DFT results

- bare Rh(111), C atom (in CO; bonded to O, and to 3 Rh of the surface) of reacted Cr(CO)6 (split into C4CrO4 (on Rh) and 2 × CO (on Rh)), coverage 1.01 per nm²: PBEsol ΔSCF on r2SCAN+rVV10 geometries (remark: its lab check passed, but had no case like this; other products may be lower) C 1s core-level binding energy (CLBE, Fermi-level reference, aligned to one measured peak) 285.39 eV
- SiH2Cl2 adsorbed on Si-terminated C54-TiSi2(111) precovered with 4.4 CH3CH(CH3)O per nm², 1.36 nm² cell: rev-vdW-DF2 (remark: this method missed its lab check on clean surfaces; the surface itself rearranges; the layer rearranges into a lower form than its reference; an adsorbed state may be short-lived; the search may have missed a lower arrangement of the layer) adsorption energy E_ads (negative = bound) -0.25 eV
- ZrHfO4 (Pc), fluorine dopant on an oxygen site neighboring a tantalum dopant on a hafnium site, polar orthorhombic phase, Hf and Zr in alternate (001) planes, charge -1, spin 1/2, on the O site with 2 Hf and 2 Zr at a mean 2.19 Å, about C1 symmetry, nucleus: Ta with 6 O at 1.99 to 2.42 Å and 1 Zr at 2.91 Å, part of the defect and with the most spin: DD-PBE0 on HSE06 geometries (remark: transition-metal guests' couplings missed their lab check; this charge is never the stable one; the orbital term is left out, and may be large; the isotropic part lacks core polarization) A_dip(¹⁸¹Ta) (A∥ = A_iso + 2A_dip) 46.8 MHz
- unpassivated a-InGaZnO4, one impact of a neutral 25 eV Cl atom, impacting along the normal, in-plane distances 0.86 Å from O (2.0 Å below the top) and 1.02 Å from Zn (2.0 Å below the top), at 0 K, when the force on the projectile peaks: r2SCAN+rVV10 on r2SCAN geometries (remark: not checked against measurements; one trajectory, not a mean; a learned potential made the glass) potential energy V (zero for the slab at rest with the projectile far away) 12.03 eV
- zinc-blende GaAs (F-43m), N on As's site next to O on As's site, charge 0, spin 1/2, about Cs symmetry, nucleus: Ga with 1 N at 2.03 Å and 3 As at 2.48 to 2.50 Å, 3.38 Å from the atom with the most spin: r2SCAN on HSE06 geometries (remark: this charge is never the stable one; the isotropic part lacks core polarization; in a test radical the isotropic part was over 25% off the all-electron value) Fermi contact term for ⁶⁹Ga 86.0 MHz, dipolar hyperfine coupling T(⁶⁹Ga) (A∥ = A_iso + 2T) 4.60 MHz
- bixbyite In2O3, chromium dopant on an indium site, charge +2, spin 1/2, on the In site with 6 O at a mean 2.19 Å, about C2 symmetry, nucleus: In with 6 O at 2.12 to 2.32 Å, 3.35 Å from the atom with the most spin, mean of 2 alike: PBEsol on HSE06 geometries e²Qq/h of ¹¹⁵In -92.1 MHz, site spin magnetisation (Voronoi-cell integration) 0.007 electrons
- interstitial H in the subsurface of Al/Ru-terminated RuAl(110), 1.3 H/nm², most stable site at depth ≤ 2.15 Å: rev-vdW-DF2 maximum host-atom displacement Δr_max 0.26 Å, deformation energy E_def of the host lattice 0.27 eV
- hydroxylated α-Al2O3(0001), with 15.3 bridging OH per nm², O atom (in C4H10AlO4; bonded to 2 O) of the adsorbed product of the step O-AlMe(OiPr)* + O3 → O-AlMe(OCMe2-OOOH)* (earlier: AlMe2(OiPr) monomer binds at O-H and loses Me as CH4), coverage 0.73 per nm²: HSE06 ΔSCF on r2SCAN+rVV10 geometries (remark: not checked against measurements; the product may have lower forms; less sure, as electrons probably drifted into a level that the hole pulls down) core-level shift of O 1s with respect to the O bonded to 2 O in gaseous O3 -8.46 eV